{"compound": "TaWMo2 (110) surface", "space_group": "P4/mmm", "system": "9.0 Å thick film", "method": "r2SCAN meta-GGA", "surface energy γ [J/m2]": 3.1}
{"compound": "PtCu5", "space_group": "P2/m", "system": "(001) surface, 18.7 Å film", "method": "DFT (PBEsol)", "work function Φ [eV]": 5.0}
{"compound": "GaAl3PAs3", "space_group": "P3m1", "system": "V_As (q = 0) (next to 3 Al and 1 Ga), calculated in a cell of 32 atoms", "method": "HSE06 hybrid DFT", "remark": "doubtful", "computed largest energy gap near the Fermi level [eV]": 0.708, "total magnetization of the cell [Bohr magnetons]": 0.500, "max. atomic spin moment ms [Bohr magnetons]": 0.042}
{"compound": "AuCu I (101) surface", "system": "15.5 Å thick film", "method": "HSE06 hybrid DFT", "work function Φ [eV]": 4.8}
{"compound": "In3Ga2Te3Se2", "space_group": "I4/mmm", "system": "(100) surface, 4.2 Å film", "method": "PET-OMat-S (machine-learned potential)", "surface energy γ [J/m2]": 0.1}
{"compound": "GdNbO4", "space_group": "I41/a", "system": "(001) surface, 8.3 Å film", "method": "N12", "max. atomic spin moment ms [Bohr magnetons]": 6.751}
{"compound": "Ni3AgAl2", "space_group": "P4/mmm", "method": "PET-OMat-S (machine-learned potential)", "B0 [GPa]": 143}
{"compound": "NbMo15", "space_group": "Pm-3m", "method": "r2SCAN meta-GGA", "density of states within about 0.4 eV of the Fermi energy [states/eV per atom]": 0.560}